DFT results

non-crystalline SiO₂ with 4.1 surface OH groups per square nanometer, reaction O-[C3H9Si]* + SiH(NMe2)3 → O-SiH(NMe2)2* + [C3H9Si]NMe2 (SiH(NMe2)3 = tris(dimethylamino)silane) at a full inhibitor layer of (dimethylamino)trimethylsilane (bound by SiMe3(NMe2) + H* → SiC3H9* + C2H7N; 2.8 per nm²), less one molecule per cell,, A = 1.45 nm² per cell
functional: optB88-vdW//r2SCAN+rVV10
remark: not checked against measurements; one patch of a glass that a learned potential made; the slab has a lower form
E_TS − E(separated reactants): 1.50 eV
activation energy E_a referenced to the adsorbed state: 2.48 eV
reaction energy with the products still adsorbed, referenced to the separated reactants: -0.50 eV
overall reaction energy, separated reactants to separated products: 0.01 eV

non-crystalline HfO₂ with 6.7 surface OH groups per square nanometer, reaction [C4H9S]* + HfCp(NMe2)3 → NMe2* + [C4H9S]Hf(C5H5)(NMe2)2 (HfCp(NMe2)3 = (cyclopentadienyl)tris(dimethylamido)hafnium) at a full inhibitor layer of butanethiol (bound by BuSH + OH* → C4H9S* + H2O; 3.3 per nm²), A = 1.19 nm² per cell
functional: HSE06-D3(BJ)//r2SCAN+rVV10
remark: not checked against measurements; from a constrained structure, not a true saddle; one patch of a glass that a learned potential made
E_TS − E(separated reactants): 0.55 eV
activation energy E_a referenced to the adsorbed state: 1.43 eV

clean Ru(0001), reaction HfCl4 → HfCl3* + Cl* at a full inhibitor layer of butylamine (bound by BuNH2 → C4H10N* + ½ H2; 2.5 per nm²), less one molecule per cell,, A = 1.57 nm² per cell
functional: r2SCAN+rVV10
remark: not checked against measurements
E_TS − E(separated reactants): -2.89 eV
activation energy E_a referenced to the adsorbed state: 0.14 eV
change in transition-state energy on inhibition, inhibited minus uninhibited, most favourable site on each surface: -0.07 eV
reaction energy with the products still adsorbed, referenced to the separated reactants: -2.96 eV

porous organosilicate glass (SiCOH) with two methyl groups to three Si (modelled as Si27C18O45H54), reaction Si-CH3 + H2 → Si-H + CH4 of one molecule with one Si-CH3 bond, at one 1.84 Å bond picked for a low transition state, with the attacked Si bonded to 3 O and 1 C, and the leaving C to 3 H and 1 Si at angles of 110°, 111° and 111° to the bond
functional: r2SCAN on r2SCAN+rVV10 geometries
remark: barely checked against measurements; the glass is a bond-switching model; other bonds change too; probably about 0.2 eV too low, to judge by coupled cluster on molecules
barrier height ΔE‡ relative to the infinitely separated molecule and glass: 2.98 eV
ΔE‡ relative to the molecule's lowest minimum beside the bond: 2.98 eV